mBEEF predicts that the (100) surface of BaRhGe3 (space group I4mm) (11.3 Å film) (remark: doubtful: it includes the strain energy of another functional's geometry) has a specific surface energy of 0.8 J/m².